Simulation summary

Crystal	System	Method	Remark	Result
C on Si's site with added H near the interface of HfO2/SiO2 on Si0.75Ge0.25(001) strained to Si	3.1 Å into the Si0.75Ge0.25 from interface 1, the upper (001) face of Si0.75Ge0.25 against SiO2	hybrid DFT (HSE06)	one site in one model; this method missed its lab check	isotropic Si-29 hyperfine coupling constant of the atom with the largest spin density, charge state 0 -158.1 MHz
C vacancy near the interface of SiO<sub>2</sub> on the (0001) and (000-1) faces of 4H-SiC	6.4 Å into the 4H-SiC from interface 1, the Si face, (0001), of 4H-SiC against SiO2, at a site bonded to 4 Si	hybrid DFT (HSE06)	one site in one model; this method missed its lab check	isotropic Si-29 hyperfine coupling constant of the atom with the largest spin density, charge state -1 -320.2 MHz
a Si dangling bond (backed by three N) near the interface of SiO2 on Si3N4 (model 2)	2.3 Å into the amorphous Si3N4 from interface 1	hybrid DFT (HSE06)	one site in one model; this method missed its lab check	isotropic Si-29 hyperfine coupling constant of the atom with the largest spin density, charge state 0 -1200.6 MHz
an O vacancy near the interface of HfSiO4 on Si(001)	0.4 Å into the amorphous HfSiO4 from interface 1, the upper (001) face of Si against HfSiO4, at a site bonded to 1 Hf + 1 Si	hybrid DFT (HSE06)	one site in one model; this method missed its lab check	isotropic Si-29 hyperfine coupling constant of the atom with the largest spin density, charge state +1 -42.8 MHz
vacant Si site near the interface between a pseudomorphic Si<sub>0.75</sub>Ge<sub>0.25</sub> layer and its Si(001) substrate	4.8 Å into the Si from interface 1, at a site bonded to 4 Si	hybrid DFT (HSE06)	one site in one model; this method missed its lab check	isotropic Si-29 hyperfine coupling constant of the atom with the largest spin density, charge state -1 -364.8 MHz
Si dangling bond bonded to two O atoms and one Si atom near the interface between SiO<sub>2</sub> and Si(001) in model 2	0.9 Å into the amorphous SiO2 from interface 1	hybrid DFT (HSE06)	one site in one model; this method missed its lab check	isotropic Si-29 hyperfine coupling constant of the atom with the largest spin density, charge state 0 -697.1 MHz
C on O's site with added H near the interface of amorphous SiO2 on amorphous InGaZnO4 (model 2)	1.7 Å into the amorphous SiO2 from interface 1	hybrid DFT (HSE06)	one site in one model; the passivant doesn't stay bonded at the defect; this method missed its lab check	isotropic Si-29 hyperfine coupling constant of the atom with the largest spin density, charge state +4 -662.7 MHz
interstitial H near the interface of Al2O3 on Si(001)	0.2 Å into the Si from interface 2, the lower (001) face of Si against Al2O3, bonded to 1 O at charge +1, bonded to 1 Si at charge -1	hybrid DFT (HSE06)	one site in one model; this method missed its lab check	isotropic Si-29 hyperfine coupling constant of the atom with the largest spin density, charge state 0 -188.2 MHz
O vacancy near the amorphous ZrO<sub>2</sub>/amorphous SiO<sub>2</sub> interface	3.1 Å into the amorphous SiO2 from interface 1, at a site bonded to 2 Si	hybrid DFT (HSE06)	one site in one model; this method missed its lab check	isotropic Si-29 hyperfine coupling constant of the atom with the largest spin density, charge state +1 -1153.7 MHz
extra H atom at an interstitial site near the amorphous Hf<sub>0.5</sub>Zr<sub>0.5</sub>O<sub>2</sub>/amorphous SiO<sub>2</sub> interface	1.3 Å into the amorphous SiO2 from interface 1, bonded to 1 O at charge +1, bonded to 1 Si at charge -1	hybrid DFT (HSE06)	one site in one model; the H stays a proton, with its electrons on the stack's own atoms; this method missed its lab check	isotropic Si-29 hyperfine coupling constant of the atom with the largest spin density, charge state 0 -1079.1 MHz
interstitial H near the interface of SiO2 on Si0.75Ge0.25(001) strained to Si	3.9 Å into the Si0.75Ge0.25 from interface 2, bonded to 2 Si at charge +1, bonded to 1 Si at charge -1	hybrid DFT (HSE06)	one site in one model; this method missed its lab check	isotropic Si-29 hyperfine coupling constant of the atom with the largest spin density, charge state 0 -131.9 MHz
Ga dangling bond (backed by three N) with Si in place of the Ga near the interface of Si3N4 on the polar faces of GaN	0.6 Å into the GaN from interface 1, the Ga face, (0001), of GaN against Si3N4	hybrid DFT (HSE06)	one site in one model; this method missed its lab check	isotropic Si-29 hyperfine coupling constant of the atom with the largest spin density, charge state +1 -670.6 MHz